Simulation summary

Compound & Symmetry & Case & Theory & Result \\
\hline
tetragonal HfO$_{2}$ & P4$_{2}$/nmc & (001) in-plane biaxial strain of -3.6% & BEEF-vdW & strain energy 55.37 meV/atom; mean in-plane stress σ$_{∥}$ (positive = tensile) -22.28 GPa \\
tetragonal Cs$_{2}$CaCl$_{2}$I$_{2}$ & I4/mmm & uniaxial strain ε = +1.5% along [100] & MACE-MPA-0 (machine-learned potential) & strain energy 0.831 meV/atom; uniaxial stress (tension positive) 0.412 GPa \\
monoclinic ordered PbCdS$_{1.5}$Te$_{0.5}$ & Cm & uniaxial strain ε = -0.8% along [010] & PET-MAD-S 1.6 (machine-learned potential) & strain energy 0.380 meV/atom; uniaxial stress (tension positive) -0.573 GPa \\
Ge-III & - & (001)-plane biaxial strain: +3%, cell clamped out of plane & LDA & strain energy 19.16 meV/atom; mean in-plane stress σ$_{∥}$ (positive = tensile) 4.877 GPa \\